SnS₂ in No. 227, F_S by DD-RSH-CAM (remark: further charges may be stable) -> transition level above valence band (+1/-1) 2.32 eV, transition level below conduction band (+1/-1) 0.19 eV
SrCa₅S₆ in No. 12, F_S, 8j site at (0.24, 0.33, 0.75) by HSE06 -> transition level above valence band (+1/0) 3.38 eV, transition level below conduction band (+1/0) 0.05 eV
CaLaGa₃S₇ in No. 4, F_S, 2a site at (0.19, 0.0, 0.11) by HSE06 -> transition level above valence band (+1/-1) 2.23 eV, transition level below conduction band (+1/-1) 1.10 eV
Ba₃NF₃ in No. 11, Hᵢ by DD-RSH-CAM -> transition level above valence band (+1/-1) 2.63 eV, transition level below conduction band (+1/-1) 0.84 eV
Ba₂ZnN₂ in No. 139, Hᵢ by r²SCAN with HSE06 band edges -> transition level above valence band (+1/0) 1.26 eV, transition level below conduction band (+1/0) 0.01 eV
SrVO2(SeO3)F in Pbca, Ni on V's site by r²SCAN with HSE06 band edges (remark: further charges may be stable) -> transition level above valence band (+3/+1) 0.34 eV, transition level below conduction band (+3/+1) 4.15 eV, transition level above valence band (+1/0) 1.66 eV, transition level below conduction band (+1/0) 2.83 eV, transition level above valence band (0/-1) 2.86 eV, transition level below conduction band (0/-1) 1.62 eV
BeCdSn₂As₄ in No. 82, Li_Cd by HSE06 -> transition level above valence band (0/-1) 0.02 eV, transition level below conduction band (0/-1) 0.81 eV
Zn₂GeSiN₄ in No. 82, Al_Si by r²SCAN with HSE06 band edges -> transition level above valence band (0/-1) 0.63 eV, transition level below conduction band (0/-1) 3.38 eV